Calculated properties

formula	symmetry	case	method	remark	result
α-cristobalite SiO2(101) with 4.9 single silanols per nm²	-	C atom (in CHO2Ru; bonded to H and 2 O) of the adsorbed product of the step O-Ru(C5H5)* + HCOOH → O-Ru(O2CH)* + CpH (earlier: RuCp2 binds at O-H and loses Cp as CpH), coverage 0.61 per nm²	PBEsol ΔSCF on r2SCAN+rVV10 geometries	not checked against measurements; the product may have lower forms; less sure, as electrons probably drifted into a level that the hole pulls down	core-level C 1s binding-energy shift (relative to C bonded to H and 2 O in gaseous HCOOH) -1.90 eV
monoclinic Hf<sub>0.5</sub>Zr<sub>0.5</sub>O<sub>2</sub> (P21/c)	-	clamped to the polar phase's (011) plane at -2% biaxial strain, in its own lowest orientation, one quasi-random Hf16Zr16O64 cell	DFT (PBEsol)	not checked against measurements	energy relative to the polar Pca21 film -46.4 meV per formula unit
amorphous Ga-Zn oxide (Ga:Zn = 1:1)	-	Zn atom (bonded to 4 O; 2.39 Å from the defect) at interstitial H (charge +1; as a hydroxyl; nearest metals Zn at 2.4 Å, Ga at 2.4 Å, Zn at 2.4 Å, Ga at 2.6 Å and Zn at 3.0 Å)	r2SCAN meta-GGA	such values missed their lab check; a learned potential made the glass; the sign means little, as η is near 1	quadrupole coupling C_Q of ⁶⁷Zn -21.5 MHz; field-gradient asymmetry η 0.92
Mn-for-Ti substitutional defect at the coincidence heterointerface between C54 TiSi<sub>2</sub>(001) and two stacked graphene sheets	-	substituting for Ti 3.7 Å from the interface plane, one solute atom per 0.59 nm², matched at 1:4 surface cells, rotated by 0.1°, graphene strained by -2.8% and -3.4%, with a the shortest axis and c the longest	r2SCAN+rVV10	not checked against measurements; an idealized interface, with no sites tried inside the graphene	segregation energy from a substitutional site in bulk TiSi2 (negative if bound) 0.02 eV
bare GaN(10-10) surface	-	C atom (in C2H5; bonded to 3 H and C; 2.7 Å above the adsorbate-free surface's top heavy atom) of reacted AlEt3 (split into C2H5Al (on Ga and N) and 2 × C2H5 (on Ga)), coverage 1.01 per nm²	HSE06 ΔSCF on r2SCAN+rVV10 geometries	its lab check passed, but had no case like this; other products may be lower	core-level C 1s binding energy (from the vacuum level of the adsorbate-free surface, calibrated to one measured line) 289.20 eV
PtAl2	Fm-3m	rearranged defect that replaces one Al with C	r2SCAN meta-GGA	-	distance from the C defect atom to the nearest Pt site of the perfect lattice 0.75 Å
V_O defect in the vicinity of the interface between a-Al<sub>2</sub>O<sub>3</sub> and the (11-20) surface of ZnO	-	2.3 Å into the ZnO from interface 1, total charge 0, reaction: the O vacancy + H2 → 2 H on its cations	r2SCAN+rVV10	one path at one site in one model; not checked against measurements	reaction energy (final less initial state) -1.12 eV
α-AlF<sub>3</sub>(11-20) surface	-	ligand transfer F* + Si(CH3)4 → CH3* + SiF(CH3)3, which hands CH3 to a top Al atom (originally bonded to 5 F), 1.39 nm² cell	r2SCAN+rVV10	this method missed its lab check on barriers; a more strongly bound state lies off this path	overall barrier (largest rise from any state to a later one, desorption included) 1.09 eV
Cu	Fm-3m	randomly placed Re atoms on Cu sites, 2.9 per 100 lattice sites	DFT (PBEsol)	-	density of states at the Fermi level 0.35 states/(eV atom)
NiAl	Pm-3m	randomly placed S atoms on Al sites, 6.1 per 100 lattice sites, or 12% of the Al sites	r2SCAN on PBEsol geometries	many defects may have changed form on relaxing; not fully relaxed	density of states at the Fermi level 0.37 states/(eV atom)
h-BN	-	point defect Vac<sub>N</sub>, net spin 0 μB at charge +1 and 1 μB at charge 0	r2SCAN meta-GGA	such values missed their lab check	emission width at 0 K (electron capture at charge +1) 0.40 eV; emission width at 0 K (hole capture at charge 0) 0.56 eV
a shorted capacitor of polar (Pca21) HfO2 (001) between Zr-ended ZrB2(0001) electrodes	-	8 cation planes thick, AlB2-type ZrB2 strained to fit the film, abrupt single-domain model, polarization counted from cubic fluorite, at the interface that the polarization points away from	r2SCAN+rVV10	not checked against measurements	distance from the film's outermost cations to the electrode's first plane 2.96 Å; buckling of the electrode's first plane 0.15 Å; Bader charge of the nearer half of the electrode 6.22 e/nm²; mean Bader charge of the film's outermost O -1.40 e; greatest height of the film's O beyond its outermost cations 1.63 Å
amorphous Ga-Zn oxide (Ga:Zn = 1:5)	-	O atom (bonded to 4 Zn; 2.81 Å from the defect) at an O vacancy (charge +2; the missing O was bonded to 5 Zn; nearest metals Zn at 2.3 Å, Zn at 2.3 Å, Zn at 2.4 Å, Zn at 2.6 Å and Zn at 2.7 Å)	LAK on r2SCAN geometries	such values missed their lab check; a learned potential made the glass; includes a lasting rearrangement of the glass	quadrupole coupling C_Q of ¹⁷O -4.24 MHz
thermal ALD cycle Mo(CO)₆ / purge / N₂H₄ / purge for Mo on Mo(321)	-	doses: 10 Pa for 2 s then 100 Pa for 10 s, with 5 s purges	a mean-field microkinetic model on optB88-vdW//rev-vdW-DF2 (worse than guessing on published processes)	this model missed its lab check; every site acts as a step edge in the model; the model has no sink for the precursor's carbon, so any that stays limits growth; saturation is unsure, as dense layers rebuild the surface; unlimited, CVD-like growth from an endless supply of gas; not yet steady	net Mo growth per cycle (300 °C) 120 atoms/nm²
atomic I adsorbed on Co/Si-terminated CoSi(100) precovered with 0.6 iPr-dad per nm²	-	1.56 nm² cell, iPr-dad: 1,4-diisopropyl-1,4-diazabutadiene	RPBE//rev-vdW-DF2	the same calculation in rev-vdW-DF2 missed its lab check on clean surfaces; the clean surface's cell may differ in width	change in adsorption energy from the clean surface (positive if weaker) -0.03 eV
OsAl	Pm-3m	phosphorus trapped by the osmium vacancy, P next to 7 Os and 4 Al, one Al atom moved from its own site to a site of Os, including the vacancy's formation, P taken from PH3 with release of H2, removed Os referred to the pure element	r2SCAN meta-GGA	not checked against measurements	solution energy (without zero-point energy) 0.39 eV; solution energy (with zero-point energy) 0.20 eV
InGaZnO<sub>4</sub> in a low-density amorphous state at 5.53 g/cm³	-	O atom (neighbours Ga at 1.90 Å (which has 4 O), Ga at 1.95 Å (4 O), Zn at 2.09 Å (4 O), In at 2.31 Å (4 O); 2.86 Å from the defect) at an O vacancy (charge +2; the missing O was bonded to 1 In and 2 Ga; nearest metals In at 2.1 Å, Ga at 2.6 Å, Ga at 2.6 Å, In at 3.3 Å and Zn at 3.4 Å)	LAK with a full core hole on r2SCAN geometries	such values missed their lab check; a learned potential made the glass	shift of the onset of the O K-edge absorption (relative to the same atom without the defect) -0.19 eV; shift of the centroid of the O K-edge absorption (relative to the same atom without the defect) 0.08 eV
Ga-site vacancy close to the Al<sub>2</sub>O<sub>3</sub>/GaN(0001) interface	-	0.8 Å into the GaN from interface 1, the Ga face, (0001), of GaN against Al2O3	HISS	one site in one model; a metastable level in HSE06; includes a wider rearrangement of the stack; the same calculation in HSE06 missed its lab check	transition level above valence band of GaN (-1/-2) 2.15 eV
a 4-layer stack of GaSe in AbbA BaaB AccA CaaC stacking	-	sites lettered from the bottom, anions in capitals	DFT-LDA	not checked against measurements	calculated band gap 1.21 eV
alpha-Ga2O3	R-3c	Co on Ga's site	HSE06 hybrid DFT	this charge state isn't settled	distance from the Co atom to its nearest neighbour, O (charge +4) 1.76 Å; displacement of the Co atom from the lattice site (charge +4) 0.36 Å; distance from the Co atom to its nearest neighbour, O (charge +1) 1.86 Å; displacement of the Co atom from the lattice site (charge +1) 0.15 Å; distance from the Co atom to its nearest neighbour, O (charge 0) 1.93 Å; displacement of the Co atom from the lattice site (charge 0) 0.15 Å
interstitial Li in amorphous MoN	-	relaxed from the largest voids, mean over sites	r2SCAN meta-GGA	not checked against measurements; a learned potential made the glass; the glass settled further at some sites	solution energy (against bulk Li) -0.93 eV
the aqueous cleavage of the Si-Si bond of SiH2-Si on an edge of a ten-atom cage cut from silicon and capped with H, as on a (100) face (a cluster model of silicon) by OH⁻ with N(CH3)4⁺	-	3 further explicit waters, etchant at 1 mol/L, its parts already together, associative path	ωB97M-V/C-PCM//B3LYP-D4	this method missed its lab check; the change with temperature is unreliable	log10 of the Eyring rate per bond in s⁻¹ (80 °C, 1 mol/L of preassociated etchant) 6.1
amorphous In-Zn oxide (In:Zn = 1:5)	-	Zn atom (bonded to 4 O; 3.84 Å from the defect) (the lower in coupling of 2 such) at interstitial H (charge -1; as a hydroxyl; nearest metals Zn at 2.0 Å, Zn at 2.3 Å, Zn at 2.5 Å, Zn at 2.5 Å and Zn at 2.8 Å)	HSE06 on r2SCAN geometries	such values missed their lab check; a learned potential made the glass; it may ionize in a larger cell; metals trap two of the electrons, and in HSE06 such forms are almost never as stable as charge +1	quadrupole coupling C_Q of ⁶⁷Zn 14.0 MHz
monoclinic HfO<sub>2</sub>, space group P21/c, with Ga on 9.38% and V on 9.38% of cation sites	-	stress-free, one quasi-random Hf26Ga3V3O64 cell	HSE06 hybrid DFT	not checked against measurements	shortest edge of the pseudocubic cell 5.078 Å; middle edge of the pseudocubic cell 5.088 Å; longest edge of the pseudocubic cell 5.345 Å